Calculated properties

## PbCu2O2 (C2/c), +2.25% shear strain between [100] and [010]
PBE results
energy relative to the unstrained structure: 0.363 meV/atom
shearing stress (τ): 0.336 GPa

## CrWO6 (P4/mmm), -2% biaxial strain in the (001) plane
MACE-MPA-0 (machine-learned potential) results
energy relative to the unstrained structure: 12.77 meV/atom
mean in-plane stress σ_∥ (positive = tensile): -8.410 GPa

## Ti2ZrPb3O9 (Pmm2), +0.5% biaxial strain in the (001) plane
PBEsol results
energy relative to the unstrained structure: 0.351 meV/atom
mean in-plane stress σ_∥ (positive = tensile): 0.835 GPa

## GeSi5N8 (Pm), +1.2% uniaxial strain along [001]
PBEsol results
energy relative to the unstrained structure: 1.450 meV/atom
uniaxial stress (tension positive): 3.665 GPa